First-principles data

Calculations on tetragonal Al2BAs3 in I-4m2 with PBEsol yield an average volume per atom of 20 A^3/atom. With HSE06, we obtain for orthorhombic BaZnO2 (barium zinc oxide) in Cmcm (biaxially strained by -0.5% in the (001) plane) an a-axis lattice constant of 3.459 Å, a b-axis lattice constant of 11.92 Å, a c of 5.998 Å, a crystal density of 6.302 g/cm³, a mean nearest-neighbour (NN) spacing of 2.176 Å and a shortest Ba–X distance (X in the first shell) of 2.739 Å. Calculations on trigonal CaMgRh2Ge2 in P-3m1 with r2SCAN yield a heat of formation of -0.7 eV/atom. With HSE03, we obtain for monoclinic Nb5Mo3C4 in Cm an average volume per atom of 13 A^3/atom. With LDA, we obtain for rhombohedral Ba2SnPbO6 in R3 (remark: doubtful: it includes the strain energy of another functional's geometry) a heat of formation of -2.2 eV/atom. Calculations on Pb2GeSiSe8 in C2/m with HSE06 yield an average volume per atom of 26 A^3/atom. Calculations on orthorhombic Rb4AuI3 in Cmmm (2 GPa) with r2SCAN yield a lowest optical phonon frequency at Γ (imaginary shown as negative) of 15.03 cm⁻¹, a mean electronic dielectric constant ε∞ of 3.069 and a static refractive index n(0) averaged over directions of 1.752. Calculations on orthorhombic NiPt3 in Pmmm with BLYP yield a calculated band gap of 0.0 eV. With GFN1-xTB (tight binding), we obtain for trigonal Al6As5Sb in P3m1 a lowest optical phonon frequency at Γ (imaginary shown as negative) of -27.19 cm⁻¹. Calculations on orthorhombic CoB (cobalt monoboride) in Pnma (biaxially strained by -1.5% in the (010) plane) with MACE-MPA-0 (machine-learned potential) yield an energy relative to the unstrained structure of 3.856 meV per atom and an average in-plane stress (tensile positive) of -5.569 GPa. With BEEF-vdW, we obtain for W5MoN6 in P-6m2 an average volume per atom of 10 A^3/atom. Calculations on tetragonal Li2TlBiO4 in I-42m with HISS+SOC yield a lowest optical phonon frequency at Γ (imaginary shown as negative) of 100.5 cm⁻¹. Calculations on monoclinic Ga2Al4N3As3 in Cm (-0.8% strain applied along the [100] axis) with PET-MAD-S 1.6 (machine-learned potential) yield a lowest optical phonon frequency at Γ (imaginary shown as negative) of 69.00 cm⁻¹. Calculations on trigonal KBiS2 (potassium bismuth disulfide) in P-3m1 with r2SCAN yield an a-axis lattice constant of 4.096 Å, a c of 7.589 Å, a crystal density of 4.702 g/cm³ and a mean nearest-neighbour (NN) spacing of 2.947 Å. With MACE-MPA-0 (machine-learned potential), we obtain for tetragonal Pt6SiGe in I-42m a lowest optical phonon frequency at Γ (imaginary shown as negative) of -53.37 cm⁻¹. With rev-vdW-DF2, we obtain for orthorhombic Zr2AuGa in Cmmm a calculated band gap of 0.0 eV.